Task: estimate the DFT (r2SCAN) result for the (110) surface of ScAgZn2 (Fm-3m) (9.0 Å film).
Answer: average nearest-neighbor distance 2.714 angstrom, extent of the slab's atomic coordinates along the surface normal 7.122 angstrom and shortest interatomic distance 2.686 angstrom

Task: estimate the hybrid DFT (HSE06) result for N4 V1 Zr3 (Pm-3m) (remark: not the ground state).
Answer: density of states N(E) averaged over approximately EF ± 0.4 eV 0.158 states/eV per atom, spin polarisation in the vicinity of the Fermi level -6.42 % and largest single-site spin moment (m_max) 2.381 μ_B